η-UO3, (100) face, slab thickness = 5.2 Å
functional: PBEsol
surface energy γ: 0.46 J m-2

TiNb4C4 [I4/m], (001) surface, 4.4 Å film
functional: vdW-DF3-opt1
surface energy γ: 2.21 J m-2

CaZnPH [P63mc, no. 186], (11-20) face, slab thickness = 4.0 Å
functional: r²SCAN+rVV10
surface energy γ: 0.86 J m-2

Co-Ga-Sn compound Co2Ga2Sn [P-3m1, no. 164], (0001) face, slab thickness = 4.9 Å
functional: r2SCAN
surface energy γ: 1.53 J m-2

Mg2Si [Fm-3m], (311) surface, 17.2 Å film
functional: HSE12s
remark: doubtful: it includes the strain energy of another functional's geometry
surface energy γ: 1.26 J m-2

Ru-Co-Cu compound RuCo2Cu [I-4m2, no. 119], (100) face, slab thickness = 3.5 Å
functional: MACE-MPA-0 (machine-learned potential)
surface energy γ: 1.97 J m-2

Mn5Al [Cmmm], (100) surface, 3.9 Å film
functional: MACE-MPA-0 (machine-learned potential)
surface energy γ: 2.11 J m-2

Ta8Pt [I4/mmm], (100) surface, 9.6 Å film
functional: EAM (force field)
surface energy γ: 2.48 J m-2

Ge3C [R-3m, no. 166], (11-20) face, slab thickness = 9.1 Å
functional: BEEF-vdW
remark: doubtful: it includes the strain energy of another functional's geometry
surface energy γ: 0.46 J m-2

NiGeO3 [R-3, no. 148], (0001) face, slab thickness = 4.5 Å
functional: HSE06
surface energy γ: 0.78 J m-2

strontium lead selenide (Sr4PbSe5) [I4/m, no. 87], (100) face, slab thickness = 19.6 Å
functional: SevenNet-l3i5 (machine-learned potential)
surface energy γ: 0.43 J m-2

rock salt SrPo, (110) face, slab thickness = 11.9 Å
functional: rev-vdW-DF2
remark: doubtful: it includes the strain energy of another functional's geometry
surface energy γ: 0.67 J m-2

Ta-Rh compound Ta8Rh [I4/mmm, no. 139], (100) face, slab thickness = 9.7 Å
functional: PBEsol
surface energy γ: 3.31 J m-2

Fe6SiGe2 [P-62m, no. 189], (10-10) face, slab thickness = 5.6 Å
functional: PBEsol
surface energy γ: 2.10 J m-2

B1 PbS, (110) face, slab thickness = 8.3 Å
functional: MACE-MPA-0 (machine-learned potential)
surface energy γ: 0.21 J m-2

yttrium indium nitride (Y2InN) [Cmcm, no. 63], (001) face, slab thickness = 9.6 Å
functional: r²SCAN+D3(BJ)
surface energy γ: 1.18 J m-2

Pt-Pd-Ag compound PtPd6Ag2 [C2/m, no. 12], (100) face, slab thickness = 4.1 Å
functional: PET-MAD-S 1.6 (machine-learned potential)
surface energy γ: 1.60 J m-2

IrRh2Co4 [C2/m], (100) surface, 8.5 Å film
functional: MACE-MPA-0 (machine-learned potential)
surface energy γ: 2.25 J m-2

monoclinic NiTi, (001) face, slab thickness = 18.6 Å
functional: HSE12s
remark: doubtful: it includes the strain energy of another functional's geometry
surface energy γ: 1.94 J m-2

PdZn5 [Amm2], (010) surface, 8.4 Å film
functional: r2SCAN
surface energy γ: 1.01 J m-2

W-Ir-Co compound WIrCo2 [Cmcm, no. 63], (001) face, slab thickness = 8.3 Å
functional: optB88-vdW
remark: doubtful: it includes the strain energy of another functional's geometry
surface energy γ: 3.05 J m-2

niobium oxide (Nb4O5) [P42/nmc, no. 137], (001) face, slab thickness = 7.2 Å
functional: BLYP
remark: doubtful: it includes the strain energy of another functional's geometry
surface energy γ: 1.62 J m-2

SrZnBiH [P3m1], (11-20) surface, 6.7 Å film
functional: r2SCAN
surface energy γ: 0.56 J m-2

Ni-Cu-Al compound NiCu2Al [I4/mmm, no. 139], (100) face, slab thickness = 7.0 Å
functional: PBEsol
surface energy γ: 2.03 J m-2